Simulation summary

tetragonal SnZnTi₂ (P4/mmm), lead-on-tin substitution (Pb_Sn), site fraction 1/8 by DFT-LDA -> density of states within about 0.4 eV of the Fermi energy 0.837 states/eV per atom
ZrCu2Ga (Fm-3m) by r2SCAN+D3(BJ)-ATM -> density of states within about 0.4 eV of the Fermi energy 0.282 states/eV per atom